Simulation summary

Compound  System  Functional  Remark  Result
otherwise adsorbate-free Si(001)-(2×1)  reaction PH2* → PH* + H* (decomposition of an adsorbed fragment; the group's H moves to a surface Si atom that is two bonds from its site, and its P atom bonds to a surface Si atom that is two bonds from its site) at the two atoms of one dimer (Si-PH2 and Si-H), 2.36 nm² simulation cell  r²SCAN+rVV10  this method missed its lab check on barriers; a bare dimer is flat rather than buckled in some state; a spin crossing wasn't calculated  activation barrier 0.95 eV
(101)-oriented α-cristobalite SiO2 with 4.9 single surface silanol groups per square nanometer  etch step (*O)2SiF2 + NH3(g) → (*O)SiF2(NH2) + *OH (NH3 breaking the Si-O back bond; once the site has reacted with 1 HF), lateral cell size: 1.63 nm²  RPBE//r²SCAN+rVV10  r2SCAN+rVV10 missed its lab check on barriers  activation barrier (from the adsorbed state) 1.66 eV; transition-state energy (relative to the separated reactants) 1.26 eV; reverse barrier 0.49 eV